Simulation summary

CoIr2Mo (Amm2), neutral vacancy on the Ir sublattice (site 2 of 3), supercell size: 32 atoms, reference: pure elements by r²SCAN (remark: doubtful) => energy of formation 2.9 eV